| compound | system | functional | remark | result |
|---|---|---|---|---|
| gaseous FeBr(CO)4 | name: bromotetracarbonyliron | binary-encounter-Bethe (BEB) theory on G0W0 levels//ωB97X-D3(BJ) | not checked against measurements | total EI cross section (70 eV) 18.9 Å²; total EI cross section (100 eV) 19.3 Å²; total EI cross section (200 eV) 16.6 Å²; total EI cross section (500 eV) 10.5 Å²; total EI cross section (1000 eV) 6.54 Å² |
| gaseous ZnEt(tBu) | name: (tert-butyl)(ethyl)zinc | binary-encounter-Bethe (BEB) theory on G0W0 levels//ωB97X-D3(BJ) | not checked against measurements | total EI cross section (70 eV) 21.2 Å²; total EI cross section (100 eV) 20.8 Å²; total EI cross section (200 eV) 16.8 Å²; total EI cross section (500 eV) 10.2 Å²; total EI cross section (1000 eV) 6.33 Å² |
| gaseous BMe2(NHMe) | name: dimethyl(methylamino)borane | binary-encounter-Bethe (BEB) theory on G0W0 levels//ωB97X-D3(BJ) | not checked against measurements | total EI cross section (70 eV) 14.1 Å²; total EI cross section (100 eV) 13.7 Å²; total EI cross section (200 eV) 10.7 Å²; total EI cross section (500 eV) 6.25 Å²; total EI cross section (1000 eV) 3.78 Å² |
| gaseous MoCl2(NCMe) | name: (acetonitrile)dichloromolybdenum | binary-encounter-Bethe (BEB) theory on G0W0 levels//ωB97X-D3(BJ) | not checked against measurements | total EI cross section (70 eV) 18.7 Å²; total EI cross section (100 eV) 18.1 Å²; total EI cross section (200 eV) 14.3 Å²; total EI cross section (500 eV) 8.35 Å²; total EI cross section (1000 eV) 5.05 Å² |
| gaseous AlCl(OiPr) | name: chloro(isopropoxo)aluminium | binary-encounter-Bethe (BEB) theory on G0W0 levels//ωB97X-D3(BJ) | not checked against measurements | total EI cross section (70 eV) 16.8 Å²; total EI cross section (100 eV) 16.2 Å²; total EI cross section (200 eV) 12.7 Å²; total EI cross section (500 eV) 7.38 Å²; total EI cross section (1000 eV) 4.45 Å² |
| gaseous BMe2(SiMe3) | name: dimethyl(trimethylsilyl)borane | binary-encounter-Bethe (BEB) theory on G0W0 levels//ωB97X-D3(BJ) | not checked against measurements | total EI cross section (70 eV) 22.3 Å²; total EI cross section (100 eV) 21.2 Å²; total EI cross section (200 eV) 16.3 Å²; total EI cross section (500 eV) 9.33 Å²; total EI cross section (1000 eV) 5.60 Å² |
| gaseous MoO2(NMe2) | name: (dimethylamido)dioxomolybdenum | binary-encounter-Bethe (BEB) theory on G0W0 levels//ωB97X-D3(BJ) | not checked against measurements | total EI cross section (70 eV) 16.0 Å²; total EI cross section (100 eV) 15.9 Å²; total EI cross section (200 eV) 13.1 Å²; total EI cross section (500 eV) 7.92 Å²; total EI cross section (1000 eV) 4.86 Å² |
| gaseous MoCl5(SMe) | name: pentachloro(methanethiolato)molybdenum | binary-encounter-Bethe (BEB) theory on Hartree-Fock orbitals with an ωB97M-V threshold | not checked against measurements; its ionization threshold is unsure; spin-contaminated | total EI cross section (70 eV) 24.7 Å²; total EI cross section (100 eV) 23.9 Å²; total EI cross section (200 eV) 18.8 Å²; total EI cross section (1000 eV) 6.55 Å² |